Within r²SCAN+rVV10, rock salt GaN with Zn on 8.33% of the cation sites and O on 8.33% of the anion sites (stress-free, one quasi-random Ga44Zn4N44O4 cell) is found to have an effective coordination number of O of 5.9 and a mean bond length of O of 2.170 Å. Within harmonic transition-state theory on optB88-vdW//rev-vdW-DF2, the step in which adsorbed CH₂C(C)CH₂ and adsorbed O react to give adsorbed CH₂C(C)CH and adsorbed OH on Mo(111) (remark: the same calculation in rev-vdW-DF2 missed its lab check on barriers) is found to have a log10 of the forward rate constant in s⁻¹ (200 °C, per site at unit coverages) of 3.9, a log10 of the forward rate constant in s⁻¹ (300 °C, per site at unit coverages) of 5.4, a log10 of the forward rate constant in s⁻¹ (400 °C, per site at unit coverages) of 6.5 and a log10 of the backward rate constant in s⁻¹ (300 °C, per site at unit coverages) of 7.1. Within HISS, an S vacancy near the interface between amorphous SiO₂ and monolayer MoS₂, SiO₂ on top (depth 1.5 Å in the MoS₂ monolayer from interface 2, 3 Mo neighbours) (remark: one site in one model; the defect moves or rebonds away from this site; includes a wider rearrangement of the stack; not converged with the cell's size; the same calculation in HSE06 missed its lab check) is found to have an effective correlation energy U (charge +1) of 0.68 eV. Within PBEsol on rescaled r²SCAN geometries, the B_i–F_Cu defect pair in cubic Cu (Fm3̄m, #225) (supercell size: 108 sites) (remark: not checked against measurements; the lone B has another site of nearly the same energy; the interaction reaches far, so further shells and periodic images may matter; only an order of magnitude, with no vibrational entropy) is found to have a log10 of the equilibrium pairing constant (the pairs' concentration over the product of the lone atoms', all per host atom, in dilute solution at 100 °C) of 14.2 and a log10 of the equilibrium pairing constant (the pairs' concentration over the product of the lone atoms', all per host atom, in dilute solution at 400 °C) of 7.6. Cl₂ on the Si(100)-(2×1):F surface, one F on every dimer atom (molecular adsorption, coverage 0.85 nm⁻²) was studied in r²SCAN+rVV10 (remark: at best metastable, as a reacted form is lower in r2SCAN+rVV10), where its shortest nonbonded distance from adsorbate Cl to surface F equals 3.12 Å and its largest change in Cl-Cl bond length on adsorption equals -0.001 Å. gaseous Zr(NEtMe) (name: (ethylmethylamido)zirconium) was studied in ωB97X-D3(BJ) (remark: a ground state's spin is unsure), where its Hirshfeld charge on the Zr atom equals 0.09 e, its Hirshfeld charge on the ethylmethylamido ligand equals -0.08 e, its Hirshfeld spin population on the Zr atom equals 0.99 and its Hirshfeld spin population on the ethylmethylamido ligand equals 0.01. a free-standing (111) slab of monoclinic (P21/c) Hf₀.₅Zr₀.₅O₂ with 10 cation layers (alternating Hf/Zr atomic layers, clean surfaces) was studied in r²SCAN+rVV10 (remark: not checked against measurements), where its mean bond length of O bound to 2 cations (at the face with the lower vacuum level) equals 2.00 Å, its mean Bader charge of O bound to 2 cations (at the face with the lower vacuum level) equals -1.26 e, its mean bond length of O bound to 3 cations (at the face with the lower vacuum level) equals 2.15 Å, its mean Bader charge of O bound to 3 cations (at the face with the lower vacuum level) equals -1.33 e, its mean bond length of O bound to 4 cations (at the face with the lower vacuum level) equals 2.21 Å and its mean Bader charge of O bound to 4 cations (at the face with the lower vacuum level) equals -1.35 e. The reaction O-H* + Ru(EtCp)(dmpd) → O-Ru(EtCp)* + Hdmpd (Ru(EtCp)(dmpd) = (2,4-dimethylpentadienyl)(ethylcyclopentadienyl)ruthenium) at a full inhibitor layer of (dimethylamino)trimethylsilane (bound by SiMe3(NMe2) + H* → SiC3H9* + C2H7N; 2.8 per nm²), less one molecule per cell, on non-crystalline SiO₂ with 4.1 surface OH groups per square nanometer (surface cell area 1.45 nm²) was studied in ωB97M-V//r²SCAN+rVV10 (remark: not checked against measurements; one patch of a glass that a learned potential made; the slab has a lower form), where its reaction energy (from the separated reactants to the adsorbed products) equals -0.15 eV and its reaction energy (from the separated reactants to the separated products) equals 1.16 eV.